Calculated properties

ωB97M-V//ωB97X-D3(BJ) run on gas-phase dissociation TeMe(NHMe) → TeMe + NHMe (remark: not checked against measurements) finished: D_0 = 1.90 eV
CCSD(T)//ωB97X-D3(BJ) run on the gas-phase dissociation TiCl2Br → TiCl2 + Br (remark: not checked against measurements) finished: D_0 = 3.88 eV